Simulation summary

The (11-20) surface of NiPt (R-3m) (8.0 Å film) was studied in DFT-PBEsol, where its magnetic moment equals 0.57 μB/atom. Within AM05, Cu3Au-type Ni3Pt is found to have a magnetic moment of 0.63 μB/atom. Measurements on it find a saturation moment per atom of 0.415 μB (Cu3Au type, 0 K, ordered state).